| crystal | symmetry | theory | remark | energy of mixing from TiO2 and GeO2 in the I4/mmm structure [meV/atom] |
|---|---|---|---|---|
| TiGeO4 | Immm | GGA-PBE | doubtful: it includes the strain energy of another functional's geometry | 3.735 |